DFT results

Calculations on tetragonal ScZr$_2$Mg (space group I$\bar{4}$m2) with PET-OMAD-S (machine-learned potential) yield a Voigt–Reuss–Hill shear modulus of 37.25 GPa, a Hill Young's modulus E$_H$ of 95.77 GPa, an elastic tensor component C$_{11}$ of 95.80 GPa, an elastic tensor component C$_{12}$ of 67.85 GPa, an elastic tensor component C$_{13}$ of 54.77 GPa and an elastic tensor component C$_{33}$ of 124.7 GPa.

With DFT-PBEsol, we obtain for KRb3BrCl3F4 (space group Amm2) a Voigt–Reuss–Hill shear modulus of 8.45 GPa, a Hill Young's modulus E$_H$ of 22.44 GPa, a highest Γ-point phonon frequency of the simulation cell of 413.9 1/cm, a ΔE$_{mix}$ vs. Amm2 KRb$_3$Cl$_4$F$_4$ and Amm2 KRb$_3$Br$_4$F$_4$ of -0.266 meV atom⁻¹, a Poisson's ratio (Hill) of 0.328 and a longitudinal sound velocity v$_l$ (polycrystalline) of 3.217 km/s.

With SevenNet-l3i5 (machine-learned potential), we obtain for Be2GeSiAs4 (space group I-4) a Voigt–Reuss–Hill shear modulus of 34.55 GPa, a Hill Young's modulus E$_H$ of 90.42 GPa, an elastic tensor component C$_{11}$ of 111.9 GPa, an elastic tensor component C$_{12}$ of 62.16 GPa, an elastic tensor component C$_{13}$ of 61.58 GPa and an elastic tensor component C$_{33}$ of 113.5 GPa.

With PET-OMat-S+D3(BJ) (machine-learned potential), we obtain for monoclinic ordered Cs$_{0.25}$Rb$_{0.25}$K$_{0.5}$Br (space group P2/m) a Voigt–Reuss–Hill shear modulus of 6.85 GPa, a Hill Young's modulus E$_H$ of 17.62 GPa, a Poisson's ratio (Hill) of 0.285, a longitudinal sound velocity v$_l$ (polycrystalline) of 2.664 km/s, a transverse acoustic velocity v$_T$ in polycrystalline form of 1.460 km/s and a Θ$_D$ (elastic) of 142.0 K.

Calculations on cooperite (platinum(II) sulfide) with PET-OMAD-S (machine-learned potential) yield a Voigt–Reuss–Hill shear modulus of 29.21 GPa, a Hill Young's modulus E$_H$ of 81.75 GPa, an elastic tensor component C$_{11}$ of 183.2 GPa, an elastic tensor component C$_{12}$ of 66.98 GPa, an elastic tensor component C$_{13}$ of 129.3 GPa and an elastic tensor component C$_{33}$ of 290.9 GPa.

With DFT-PBEsol, we obtain for RbKTl2Br4 (space group P2/m) a Voigt–Reuss–Hill shear modulus of 7.34 GPa, a Hill Young's modulus E$_H$ of 19.34 GPa, a highest Γ-point phonon frequency of the simulation cell of 109.9 1/cm, a Poisson's ratio (Hill) of 0.316, a longitudinal sound velocity v$_l$ (polycrystalline) of 2.376 km/s and a transverse acoustic velocity v$_T$ in polycrystalline form of 1.232 km/s.

With PET-OMAD-S (machine-learned potential), we obtain for orthorhombic W$_2$Mo$_4$RuIr (space group Pmmm) a Voigt–Reuss–Hill shear modulus of 101.6 GPa, a Hill Young's modulus E$_H$ of 272.4 GPa, a Poisson's ratio (Hill) of 0.341, a longitudinal sound velocity v$_l$ (polycrystalline) of 5.414 km/s, a transverse acoustic velocity v$_T$ in polycrystalline form of 2.661 km/s and a Θ$_D$ (elastic) of 359.8 K.

With DFT-PBEsol, we obtain for hexagonal Mg$_3$N$_2$ (magnesium nitride) (space group P6$_3$/mmc) a Voigt–Reuss–Hill shear modulus of 73.68 GPa, a Hill Young's modulus E$_H$ of 181.5 GPa, an elastic tensor component C$_{11}$ of 211.2 GPa, an elastic tensor component C$_{12}$ of 94.31 GPa and an elastic tensor component C$_{13}$ of 48.83 GPa.

With MACE-MPA-0 (machine-learned potential), we obtain for tetragonal ordered Mg$_{0.5}$Hg$_{0.5}$S (space group I4$_1$/amd) a Voigt–Reuss–Hill shear modulus of 25.71 GPa, a Hill Young's modulus E$_H$ of 67.66 GPa, an elastic tensor component C$_{11}$ of 114.6 GPa, an elastic tensor component C$_{12}$ of 58.41 GPa, an elastic tensor component C$_{13}$ of 42.36 GPa and an elastic tensor component C$_{33}$ of 65.83 GPa.

Calculations on La6InPb3 (space group Pmm2) with PET-MAD-S 1.6 (machine-learned potential) yield a Voigt–Reuss–Hill shear modulus of 18.81 GPa, a Hill Young's modulus E$_H$ of 49.24 GPa, a Poisson's ratio (Hill) of 0.309, a longitudinal sound velocity v$_l$ (polycrystalline) of 2.965 km/s, a transverse acoustic velocity v$_T$ in polycrystalline form of 1.559 km/s and a Θ$_D$ (elastic) of 160.7 K.

With DFT-PBEsol, we obtain for tetragonal BaAl$_2$S$_4$ (barium thioaluminate) (space group I422) a Voigt–Reuss–Hill shear modulus of 21.21 GPa, a Hill Young's modulus E$_H$ of 53.31 GPa, an elastic tensor component C$_{11}$ of 59.16 GPa, an elastic tensor component C$_{12}$ of 18.88 GPa and an elastic tensor component C$_{13}$ of 19.13 GPa.

Calculations on CaZn2GaAl (space group Imm2) with MACE-MPA-0 (machine-learned potential) yield a Voigt–Reuss–Hill shear modulus of 30.93 GPa, a Hill Young's modulus E$_H$ of 77.84 GPa, a Poisson's ratio (Hill) of 0.259, a longitudinal sound velocity v$_l$ (polycrystalline) of 4.552 km/s, a transverse acoustic velocity v$_T$ in polycrystalline form of 2.597 km/s and a Θ$_D$ (elastic) of 319.9 K.

Calculations on CdIn2SiN4 (space group I-42m) with PET-OMat-S (machine-learned potential) yield a Voigt–Reuss–Hill shear modulus of 65.12 GPa, a Hill Young's modulus E$_H$ of 168.8 GPa, an elastic tensor component C$_{11}$ of 205.5 GPa, an elastic tensor component C$_{12}$ of 104.3 GPa, an elastic tensor component C$_{13}$ of 114.7 GPa and an elastic tensor component C$_{33}$ of 168.0 GPa.

Experimentally, BeO (wurtzite, P63mc) has a shear modulus of 165.33 GPa (298 K, Hill average from single-crystal constants, ultrasonic pulse) and a Young's modulus of 350 GPa (ceramic). With DFT (LDA), we obtain for beta-beryllium oxide a Voigt–Reuss–Hill shear modulus of 134.3 GPa, a Hill Young's modulus E$_H$ of 334.5 GPa, an elastic tensor component C$_{11}$ of 348.3 GPa, an elastic tensor component C$_{12}$ of 148.5 GPa and an elastic tensor component C$_{13}$ of 126.5 GPa.

With MACE-MPA-0 (machine-learned potential), we obtain for Sr2CaInO (space group P4/mmm) a Voigt–Reuss–Hill shear modulus of 28.74 GPa, a Hill Young's modulus E$_H$ of 70.32 GPa, an elastic tensor component C$_{11}$ of 68.16 GPa, an elastic tensor component C$_{12}$ of 24.35 GPa, an elastic tensor component C$_{13}$ of 32.66 GPa and an elastic tensor component C$_{33}$ of 66.26 GPa.

With PET-OMat-S (machine-learned potential), we obtain for tetragonal CuAl$_3$P$_2$S$_2$ (space group P$\bar{4}$m2) a Voigt–Reuss–Hill shear modulus of 39.80 GPa, a Hill Young's modulus E$_H$ of 102.6 GPa, an elastic tensor component C$_{11}$ of 148.3 GPa, an elastic tensor component C$_{12}$ of 35.34 GPa, an elastic tensor component C$_{13}$ of 62.46 GPa and an elastic tensor component C$_{33}$ of 112.8 GPa.

Calculations on rhombohedral ordered Sc$_{0.5}$In$_{0.25}$Al$_{0.25}$N (space group R$\bar{3}$m) with PET-OMAD-S (machine-learned potential) yield a Voigt–Reuss–Hill shear modulus of 116.0 GPa, a Hill Young's modulus E$_H$ of 292.7 GPa, an elastic tensor component C$_{11}$ of 385.0 GPa, an elastic tensor component C$_{12}$ of 125.8 GPa, an elastic tensor component C$_{13}$ of 102.3 GPa and an elastic tensor component C$_{33}$ of 409.4 GPa.

Calculations on B4PAsSb2 (space group Pmm2) with PET-MAD-S 1.6 (machine-learned potential) yield a Voigt–Reuss–Hill shear modulus of 105.9 GPa, a Hill Young's modulus E$_H$ of 248.7 GPa, a Poisson's ratio (Hill) of 0.174, an empirically estimated Vickers hardness of 15.99 GPa, a longitudinal sound velocity v$_l$ (polycrystalline) of 7.076 km/s and a transverse acoustic velocity v$_T$ in polycrystalline form of 4.445 km/s.

Calculations on monoclinic ordered AgScS$_{1.5}$Se$_{0.5}$ (space group C2) with PET-MAD-S 1.6 (machine-learned potential) yield a Voigt–Reuss–Hill shear modulus of 6.18 GPa, a Hill Young's modulus E$_H$ of 17.85 GPa, a Poisson's ratio (Hill) of 0.445, a longitudinal sound velocity v$_l$ (polycrystalline) of 3.947 km/s, a transverse acoustic velocity v$_T$ in polycrystalline form of 1.244 km/s and a Θ$_D$ (elastic) of 144.2 K.

With PET-OMat-S+D3(BJ) (machine-learned potential), we obtain for rhombohedral ordered In$_{0.2}$Al$_{0.8}$P$_{0.2}$As$_{0.8}$ (space group R3m) a Voigt–Reuss–Hill shear modulus of 36.44 GPa, a Hill Young's modulus E$_H$ of 93.33 GPa, an elastic tensor component C$_{11}$ of 125.7 GPa, an elastic tensor component C$_{12}$ of 46.03 GPa, an elastic tensor component C$_{13}$ of 38.64 GPa and an elastic tensor component C$_{33}$ of 140.2 GPa.

With PET-MAD-S 1.6 (machine-learned potential), we obtain for orthorhombic ordered Ti$_2$BiSb$_{2.5}$As$_{0.5}$ (space group Amm2) a Voigt–Reuss–Hill shear modulus of 36.51 GPa, a Hill Young's modulus E$_H$ of 95.49 GPa, a highest Γ-point phonon frequency of the simulation cell of 251.2 1/cm, a ΔE$_{mix}$ vs. Fmm2 Ti$_2$BiSb$_3$ and Fmm2 Ti$_2$BiAs$_3$ of 13.58 meV atom⁻¹, a Poisson's ratio (Hill) of 0.308 and a longitudinal sound velocity v$_l$ (polycrystalline) of 4.020 km/s.

With MACE-MPA-0 (machine-learned potential), we obtain for orthorhombic MnNi$_5$ (space group Cmmm) a Voigt–Reuss–Hill shear modulus of 91.11 GPa, a Hill Young's modulus E$_H$ of 234.5 GPa, a Poisson's ratio (Hill) of 0.287, a longitudinal sound velocity v$_l$ (polycrystalline) of 5.969 km/s, a transverse acoustic velocity v$_T$ in polycrystalline form of 3.262 km/s and a Θ$_D$ (elastic) of 483.2 K.

With PET-MAD-S 1.6 (machine-learned potential), we obtain for La4CSeS2 (space group P2/m) a Voigt–Reuss–Hill shear modulus of 43.55 GPa, a Hill Young's modulus E$_H$ of 108.6 GPa, a Poisson's ratio (Hill) of 0.246, a longitudinal sound velocity v$_l$ (polycrystalline) of 4.706 km/s, a transverse acoustic velocity v$_T$ in polycrystalline form of 2.729 km/s and a Θ$_D$ (elastic) of 307.4 K.

Calculations on tetragonal Sr$_4$PbSe$_5$ (space group I4/m) with MACE-MPA-0 (machine-learned potential) yield a Voigt–Reuss–Hill shear modulus of 27.52 GPa, a Hill Young's modulus E$_H$ of 68.35 GPa, an elastic tensor component C$_{11}$ of 90.24 GPa, an elastic tensor component C$_{12}$ of 23.61 GPa, an elastic tensor component C$_{13}$ of 17.76 GPa and an elastic tensor component C$_{33}$ of 98.50 GPa.